Task: estimate the r2SCAN+rVV10 result for C18H10N4 (space group C2/c, #15).
Answer: electron occupation of the 2p subshell per carbon atom 2.7, barycentre of the filled part of the C 2p band referenced to the valence band edge E_v -4.96 eV, electron occupation of the 1s subshell per hydrogen atom 0.7, barycentre of the filled part of the H 1s band referenced to the valence band edge E_v -5.79 eV, electron occupation of the 2p subshell per nitrogen atom 3.5 and barycentre of the filled part of the N 2p band referenced to the valence band edge E_v -3.48 eV

Q: What does r2SCAN shifted to the HSE06 gap give for Na6BeO4 (space group P63mc, #186)?
A: The static refractive index n(0) is 1.63, the optical permittivity ε_opt is 2.67, the optical constant n at 589 nm is 1.67, the long-wavelength birefringence is 0.024, the Δn at 589 nm is 0.030 and the reciprocal dispersive power is 20.

Task: estimate the r2SCAN result for Fe2PtAu (space group P4/mmm).
Answer: Bader volume averaged over Fe sites 10.7 Å³, Bader volume averaged over Pt sites 17.9 Å³ and Bader volume averaged over Au sites 18.5 Å³

Q: What does r2SCAN + spin-orbit coupling give for ScSe2 (space group C2/m)?
A: The valence-band spin splitting is 0.00 meV, the linear spin-splitting coefficient for holes is 0.00 eV Å, the magnitude of the conduction-band spin splitting is 0.00 meV and the conduction band spin splitting parameter α_c is 0.00 eV Å.